First-principles data

compound & system & theory & remark & mean net Bader charge on the cations of cation layer 1 [e] & mean net Bader charge on the cations of cation layer 2 [e] & mean net Bader charge on the cations of cation layer 3 [e] & mean net Bader charge on the cations of cation layer 4 [e] & mean net Bader charge on the cations of cation layer 5 [e] & mean net Bader charge on the cations of cation layer 6 [e] \\
\hline
WZ Al$_{0.67}$Sc$_{0.33}$N(0001) between (0001)-oriented ruthenium plates with no voltage across them & 6 cation planes thick, ordered alloy with zigzag chains of the rarer cation, hcp Ru strained to fit the film, abrupt single-domain model, planes counted from the interface that the polarization points away from & r2SCAN+rVV10 & not checked against measurements & 2.20 & 2.23 & 2.23 & 2.22 & 2.22 & 2.12 \\